reduced-density amorphous InGaZnO$_{4}$ (ρ = 5.24 g cm⁻³), O atom (bonded to 2 Ga and 1 Zn; 2.88 Å from the defect) at an O vacancy holding two H (charge +2; as one H on metal and a hydroxyl; the missing O was bonded to 2 In and 1 Ga; nearest metals Ga at 1.8 Å, In at 2.3 Å, In at 2.4 Å, Ga at 3.2 Å and In at 3.4 Å) / HSE06 on r²SCAN geometries (remark: such values missed their lab check; a learned potential made the glass) / NQCC C_Q for ¹⁷O 5.63 MHz
MeSO3H adsorbed on α-cristobalite SiO2(101) with 4.9 single silanols per nm², molecularly adsorbed at 0.61 per nm² / RPBE-D3//r²SCAN+rVV10 (remark: the same calculation in r2SCAN+rVV10 missed its lab check) / adsorption energy (negative if bound) -0.83 eV
a free-standing (101) film of 8 cation layers cut from polar orthorhombic (Pca21) HfO2, polar axis c, with 1 × (O replaced by NH) on each face per 36 Å² cell / r²SCAN+rVV10 (remark: not checked against measurements; it may have no barrier to the lower form; only metastable) / cation interlayer distance d_7,8, counted from the positive polar face 1.553 Å
a single Cu adatom on one layer of pseudomorphic Rh on Ru(0001) / RPBE (remark: the same calculation in r2SCAN+rVV10 missed its lab check on metal adatoms; the added element's arrangement is assumed) / adsorption energy relative to the free atom (negative = bound) -2.549 eV
O impurity at the bcc-Mo Σ13(431)[$\bar{1}$11] STGB, energetically preferred interstitial position, 1.01 nm² of boundary area per solute atom / r²SCAN (remark: this method missed its lab check) / solute trapping energy relative to an interstitial site in bulk Mo, negative if trapped -2.27 eV
silicon (110), monolayer hydrogen-terminated (one H per top Si atom), after 7.2 H per nm² are replaced by fluorine, removal of one surface atom as SiF(g), 1.25 nm^2 surface supercell / rev-vdW-DF2//r²SCAN+rVV10 (remark: not checked against measurements; an upper bound) / ΔE$_{removal}$ at the most favorable site found, with any ligands drawn from the surface 4.99 eV
the gas-phase ion-pair formation e⁻ + SiHMeCl → SiMeCl⁺ + H⁻ + e⁻ / r²SCAN-D4//ωB97X-D3(BJ) (remark: not checked against measurements) / reaction threshold energy from thermochemistry at 0 K 10.27 eV
C2H4 adsorbed on Mo/Si-terminated tetragonal MoSi2(110) / rev-vdW-DF2 / adsorption-induced change in zero-point energy 0.01 eV / net QTAIM charge on the adsorbate -1.30 e / work-function difference between the surface with and without the adsorbate, one adsorbate per 1.25 nm² -0.29 eV / highest harmonic vibrational frequency of the adsorbate 2924 cm^-1
ZnO (zinc oxide) (#186), wurtzite-type, stretched along [2$\bar{1}$$\bar{1}$0] with transverse and shear stresses relaxed to zero / r²SCAN / Zn-O bond length (most elongated bond of this type) under a tensile strain of 0% 1.973 Å / Zn-O bond length (most elongated bond of this type) under a tensile strain of 1% 1.975 Å / Zn-O bond length (most elongated bond of this type) under a tensile strain of 2.5% 1.978 Å / Zn-O bond length (most elongated bond of this type) under a tensile strain of 5% 1.985 Å / Zn-O bond length (most elongated bond of this type) under a tensile strain of 7.5% 1.993 Å / Zn-O bond length (most elongated bond of this type) under a tensile strain of 10% 2.001 Å
Co on the Al site at the Σ3 (111)[1$\bar{1}$0] symmetric tilt grain boundary of CsCl-type NiAl, 1.76 solute atoms/nm² / GGA-PBEsol (remark: not checked against measurements) / segregation energy from the same sort of site in bulk NiAl (negative if bound) at the most stable site -0.07 eV
β-Si3N4(0001) with 6.0 NH2 and 6.0 NH per nm², surface N atom (bonded to 2 H, and to O of the adsorbate; accepting an H bond from N; 0.6 Å above the adsorbate-free surface's top heavy atom) beside reacted atomic O (turned into H2NO (with NH2 from the slab, on Si)), coverage 0.67 per nm² / HSE06 ΔSCF on r²SCAN+rVV10 geometries (remark: its lab check passed, but had no case like this; other products may be lower; less sure, as electrons probably drifted into a level that the hole pulls down) / nitrogen 1s ionisation energy referred to the adsorbate-free surface's vacuum level after calibration against a single measured line 404.77 eV / binding energy offset of the nitrogen 1s photoemission peak from the substrate's own peak 4.33 eV
alpha-Al$_{2}$O$_{3}$, magnesium–hydrogen complex ($\mathrm{Mg_{Al}}$–$\mathrm{H_{i}}$), charge +2, spin 1, about C1 symmetry, nucleus: O with 3 Al at 1.88 to 2.00 Å, 2.72 Å from the atom with the most spin / r²SCAN on HSE06 geometries (remark: in a test radical the isotropic part was over 25% off the all-electron value) / ¹⁷O isotropic hyperfine coupling constant -45.3 MHz / axial component of the ¹⁷O hyperfine tensor, (A∥ − A$_{iso}$)/2 -54.2 MHz
polar orthorhombic (Pca21) HfO2 with Nd on 6.25% of the cation sites and compensating vacancies on 1.56% of the O sites, stress-free, one quasi-random Hf30Nd2O63 cell, uniform polarization reversal with oxygen crossing the cation planes, through Pbcm / HSE06 on r²SCAN+rVV10 geometries (remark: not checked against measurements) / energy barrier for polarization reversal 181.9 meV per formula unit
gas-phase electron-impact dissociative ionization TiF(OH)$_{3}$ + e⁻ → OH⁺ + TiF(OH)$_{2}$ + 2e⁻ / B2GP-PLYP-D3(BJ)//ωB97X-D3(BJ) (remark: not checked against measurements) / reaction threshold energy from thermochemistry at 0 K 17.47 eV
AlMe3 adsorbed on 4H-SiC(000-1), with one H on each top C atom, molecularly adsorbed at 1.02 per nm² / ωB97M-V//r²SCAN+rVV10 (remark: not checked against measurements; counts from the monomer, though the vapour can be largely dimers) / adsorption energy (negative if bound) -0.54 eV